Formula	Space group	Theory	Magnetic moment [μB/atom]
ordered EuMg0.25Zn0.75Ge	Imm2	HSE06	2.34
MnNi6Cu	P4/mmm	LDA	0.70